Computed values

Formula & Case & Method & Remark & Result \\
\hline
c-BN & Mn substituting for B (Mn_B), charge -1, spin 5/2, about Td symmetry, nucleus: N with 3 B at 1.50 Å and 1 Mn at 1.86 Å, 1.86 Å from the atom with the most spin, mean of 4 alike & r2SCAN on HSE06 geometries & - & quadrupolar coupling constant CQ for nitrogen-14 -2.65 MHz; net unpaired spin inside the atomic Voronoi polyhedron 0.105 electrons \\
AlN (aluminum nitride) & Zr substituting for Al next to Si substituting for Al (Zr_Al–Si_Al), charge 0, spin 1, about C1 symmetry, nucleus: N with 1 Si at 1.71 Å, 2 Al at 1.86 to 1.92 Å and 1 Zr at 2.18 Å, 2.18 Å from the atom with the most spin & DD-PBE0 on HSE06 geometries & the sign means little, as η is near 1 & quadrupolar coupling constant CQ for nitrogen-14 -1.12 MHz \\
GaN (gallium nitride) & Li substituting for Ga next to In substituting for Ga (Li_Ga–In_Ga), charge -1, spin 1/2, about Cs symmetry, nucleus: N with 2 Ga at 1.88 Å, 1 Li at 1.95 Å and 1 In at 2.08 Å, 3.24 Å from the atom with the most spin & r2SCAN on HSE06 geometries & - & quadrupolar coupling constant CQ for nitrogen-14 -1.65 MHz; net unpaired spin inside the atomic Voronoi polyhedron 0.068 electrons \\